Formula  Case  Functional  Remark  Arrhenius activation energy for reaction from the adsorbed state (400 °C) [eV]  lg(A/s⁻¹) for the forward reaction of the adsorbed reactant, T = 400 °C  lg(k/s⁻¹) for the reaction starting from the adsorbed state, 400 °C  log10 of the rate constant of the reverse reaction in s⁻¹ at 400 °C  log10 of the reaction probability per impingement at T = 400 °C
amorphous Al2O3 with 7.2 OH per nm²  reaction O-H* + MoCl5 → O-MoCl4* + HCl at a full inhibitor layer of bis(dimethylamino)dimethylsilane (bound by SiMe2(NMe2)2 + H* → SiC4H12N* + C2H7N; 1.8 per nm²), less one molecule per cell,, 1.11 nm² cell, gas at 10 Pa  transition-state theory on r2SCAN+rVV10  not checked against measurements; one patch of a glass that a learned potential made; the slab has a lower form; with estimated vibrations  0.53  13.2  9.2  8.9  0.0